crystal & symmetry & method & result \\
\hline
AuCu$_{2}$AsSe$_{2}$S$_{2}$ & Cmm2 & PBE & average volume per atom 21.8 Å³/atom \\
Ti$_{2}$CN & R$\bar{3}$m & r2SCAN & density of states N(E) averaged over approximately E$_{F}$ ± 0.4 eV 0.320 states/eV per atom \\